Calculated properties

## LaAu2Zn2 [I4/mmm], +0.5% uniaxial strain along [001]
HSE06 hybrid DFT results
min. optical phonon freq. at Γ (imag. as negative): 57.60 cm-1

## AlGa3AsSb2P [No. 6]
PET-MAD-S 1.6 (machine-learned potential) results
G_Hill: 37.00 GPa
Hill-averaged Young's modulus: 92.01 GPa
highest zone-center phonon frequency of the computed cell: 396.6 cm-1
enthalpy of mixing ΔH_mix from the Pmm2 end members Ga3AlAsSb3 and Ga3AlAsP3: 21.04 meV atom⁻¹
Voigt-Reuss-Hill Poisson ratio ν_VRH: 0.243
estimated Vickers hardness (empirical correlation): 5.587 GPa